NiSnF6·6H2O (R-3, no. 148); r²SCAN+U+rVV10; electric field gradient V_zz at Ni: 0.189 ×10²¹ V/m²; Ni-site field-gradient asymmetry parameter: 0.00; Ni NQCC (absolute value): 0.741 MHz; highest nuclear quadrupole resonance frequency of nickel: 0.371 MHz; electric field gradient V_zz at Sn: 0.118 ×10²¹ V/m²; Sn-site field-gradient asymmetry parameter: 0.00
TiWCr4 (F-43m, no. 216); r²SCAN; electric field gradient V_zz at Ti: 0.00 ×10²¹ V/m²; electric field gradient V_zz at W: 0.00 ×10²¹ V/m²; electric field gradient V_zz at Cr: -2.06 ×10²¹ V/m²; Cr-site field-gradient asymmetry parameter: 0.00; Cr NQCC (absolute value): 7.48 MHz; highest nuclear quadrupole resonance frequency of chromium: 3.74 MHz
Sc2Mo (C2/m); r²SCAN; electric field gradient V_zz at Mo: 3.38 ×10²¹ V/m²; Mo-site field-gradient asymmetry parameter: 0.91; Mo NQCC (absolute value): 1.80 MHz; highest nuclear quadrupole resonance frequency of molybdenum: 0.482 MHz
Sr2LaCu2GaO7 (Ima2); r²SCAN; electric field gradient V_zz at Ga: -9.09 ×10²¹ V/m²; Ga-site field-gradient asymmetry parameter: 0.12; Ga NQCC (absolute value): 37.6 MHz; highest nuclear quadrupole resonance frequency of gallium: 18.8 MHz